excess Ta atom in non-crystalline Si$_{3}$N$_{4}$, charge state +4, averaged over the lowest-energy site in each cell / r2SCAN meta-GGA (remark: this method missed its lab check; a learned potential made the glass; the guest binds to a flaw of the glass in some cells) / minimum interatomic distance to Ta 1.98 Å